Computed values

We ran DFT-PBEsol on intermetallic MnPtPdNi (Pmmm, orthorhombic) ([001]–[100] shear strain: +5.4%) and found that its net magnetization is 1.1 μ_B/atom.